Within GGA-PBEsol, the band of the umbrella of CH3 bonded to Al (one mode per cell) at the reacting site after the step O-SiMe3* + AlMe2(OiPr) → O-AlMe(OiPr)* + SiMe4 (earlier: SiMe3(NMe2) binds at O-H and loses NMe2 as HNMe2) on Q³ α-cristobalite SiO2(101) surface (4.9 SiOH nm⁻²) (supercell cross-section 1.6 nm²) (remark: not checked against measurements; the product may have lower forms) is found to have an infrared intensity (per cell, field normal to the surface) of 19 km/mol.